* NbPt3Al2 (space group P4/mmm): r2SCAN per-atom electron population of the occupied Nb(4d) states 4.2, niobium 4d band centre (filled states only, Fermi level at zero) -2.56 eV, per-atom electron population of the occupied Pt(5d) states 9.0, platinum 5d band centre (filled states only, Fermi level at zero) -4.58 eV, per-atom electron population of the occupied Al(3p) states 2.2, aluminum 3p band centre (filled states only, Fermi level at zero) -5.45 eV
* In1 La3 Ru1 (space group P21/m, #11): r2SCAN magnitude of e²qQ/h at the In site 17.3 MHz, maximum indium nuclear quadrupole resonance (NQR) frequency 2.82 MHz
* MgAg6Al5 (space group Cmmm): r2SCAN real part of the dielectric constant at a wavelength of 633 nm -19, imaginary part of the relative permittivity at 633 nm 17
* In3 O4 P1 (space group P63, #173): r2SCAN per-atom electron population of the occupied O(2p) states 4.9, normalized first moment of the occupied O 2p projected density of states about the VBM -5.54 eV
* Cs1 I1 O6 Sr2 (space group R3, #146): r2SCAN volume per atom 18.0 Å³/atom
* Ca2 O5 Rh1 Sr1 (space group Immm, #71): r2SCAN energy above the hull (EAH) 39 meV/atom, cohesive energy (E_coh) 5.29 eV per atom, volumetric mass density 4.87 g cm⁻³
* As1 Bi2 Pd8 (space group P4/mmm, #123): r2SCAN magnitude of e²qQ/h at the As site 19.4 MHz, maximum arsenic nuclear quadrupole resonance (NQR) frequency 9.71 MHz
* Rb4CaF6 (space group R-3c): r2SCAN nearest-neighbour bond length d(Ca–F) 2.25 angstrom, nearest-neighbour bond length d(Rb–F) 2.74 angstrom
* Ta4MoIr5 (space group P4/mmm): r2SCAN worst-axis resistivity scaling figure of merit ρ_0 × λ 10.1 ×10⁻¹⁶ Ω m²
* B27-titanium monoboride: r2SCAN ε_2^inter(0.5 eV) 29, ε_2^inter(0.75 eV) 16, ε_2^inter(1 eV) 11, ε_2^inter(1.25 eV) 12, ε_2^inter(1.5 eV) 15, ε_2^inter(2 eV) 18
* CsBe2SbCl8 (space group R-3): r2SCAN+rVV10 shifted to the HSE06 gap optical absorption edge at 1 μm⁻¹ (direct transitions only) 4.33 eV, calculated absorption onset relative to the band gap 0.09 eV, optical absorption edge at 10 μm⁻¹ (direct transitions only) 4.33 eV, α_dir(589 nm) 0.00 per μm, limiting efficiency of a 0.5-micrometre-thick solar cell based on the direct absorption spectrum 0.0 %
* Ba5MgZn4 (space group P4/mmm): r2SCAN modulus of elasticity in shear 14.6 GPa, E-modulus 35.7 GPa, Poisson coefficient 0.22, volumetric mass density 4.56 g cm⁻³, bulk modulus −V(∂P/∂V) 21.3 GPa, universal elastic anisotropy index 0.25
* Au7 Ga1 Sb2 Sn2 (space group I4/mmm, #139): r2SCAN ΔE_f -0.01 eV per atom
* As1 Rh1 Sb1 (space group P21/c, #14): r2SCAN per-atom electron population of the occupied Rh(4d) states 8.3, normalized first moment of the occupied Rh 4d projected density of states about the VBM -3.03 eV, per-atom electron population of the occupied Sb(5s) states 1.7, normalized first moment of the occupied Sb 5s projected density of states about the VBM -9.27 eV, per-atom electron population of the occupied Sb(5p) states 3.1, normalized first moment of the occupied Sb 5p projected density of states about the VBM -3.20 eV
* B1 Mg1 (space group Fmmm, #69): r2SCAN optical reflectivity R at 450 nm 66 %, optical reflectivity R at 550 nm 65 %, optical reflectivity R at 633 nm 68 %, optical reflectivity R at 650 nm 69 %
* CaY2Ag3 (space group P4/mmm): r2SCAN optical reflectivity R at 450 nm 37 %, optical reflectivity R at 550 nm 39 %, optical reflectivity R at 633 nm 56 %, optical reflectivity R at 650 nm 60 %
* P1 Sc6 Sn2 (space group P-62m, #189): r2SCAN spontaneous magnetization 0.24 T, spin polarization at E_F -33 %
* Co1 Ge1 Rh1 Ti1 (space group F-43m, #216): r2SCAN volume per atom 13.4 Å³/atom
* As2 Ca1 O7 Sr1 (space group P-1, #2): r2SCAN shifted to the HSE06 gap n(0) 1.72, electronic contribution to the dielectric constant 2.97, refractive index at a wavelength of 589 nm 1.74, double refraction at long wavelengths 0.017, birefringence Δn at 589 nm 0.017, V_d 54
* Li2 Sr2 Te5 U1 (space group C2/m, #12): r2SCAN+rVV10 magnetic moment 0.00 μ_B/atom
* LaNi4Au (space group F-43m): r2SCAN real part of the dielectric constant at a wavelength of 633 nm -6.9, imaginary part of the relative permittivity at 633 nm 26
* Ge2 Ir1 Rh1 Zr2 (space group Pmc21, #26): r2SCAN average partial charge on zirconium by Bader partitioning 1.64 e, average partial charge on rhodium by Bader partitioning -0.96 e, average partial charge on iridium by Bader partitioning -1.39 e, average partial charge on germanium by Bader partitioning -0.47 e
* S1 Sc2 (space group P4/nmm, #129): r2SCAN C11 149 GPa, C12 65.3 GPa, C13 51.8 GPa, C33 97.2 GPa, C44 51.0 GPa, C66 87.3 GPa
* C3H5N3O8 (space group Cmc21, #36): r2SCAN+rVV10 shifted to the HSE06 gap optical absorption edge at 1 μm⁻¹ (direct transitions only) 5.89 eV, calculated absorption onset relative to the band gap 0.32 eV, optical absorption edge at 10 μm⁻¹ (direct transitions only) 6.29 eV, α_dir(589 nm) 0.00 per μm, limiting efficiency of a 0.5-micrometre-thick solar cell based on the direct absorption spectrum 0.0 %